Simulation summary

TaWMo2C4 in P3m1, +2% biaxial strain in the (0001) plane, other dimensions held
functional: revTPSS
DOS near EF (about ±0.2 eV): 0.356 states/eV per atom

AuPd2AgSn2 in P3m1
functional: r2SCAN
DOS near EF (about ±0.2 eV): 0.318 states/eV per atom

Hf₆WSi in No. 200
functional: r2SCAN
DOS near EF (about ±0.2 eV): 1.541 states/eV per atom

Ga₄SbBi₃ in No. 215
functional: LDA
DOS near EF (about ±0.2 eV): 0.061 states/eV per atom

MnNi₆In in No. 123
functional: rSCAN
DOS near EF (about ±0.2 eV): 0.589 states/eV per atom
spin polarisation near the Fermi level: -31.50 %
largest single-site spin moment (m_max): 3.606 Bohr magnetons

Ti₄WC₄N in No. 166
functional: rSCAN
DOS near EF (about ±0.2 eV): 0.330 states/eV per atom

CrB-type niobium monoboride
functional: OFR2
DOS near EF (about ±0.2 eV): 0.238 states/eV per atom
Fermi velocity averaged over the Fermi surface: 5.869 10⁵ m/s

Zn₃CuSe₄ in No. 215
functional: PBEsol
remark: doubtful: the average over energy may be far from the value at the Fermi level itself, and can even change the other way
DOS near EF (about ±0.2 eV): 0.561 states/eV per atom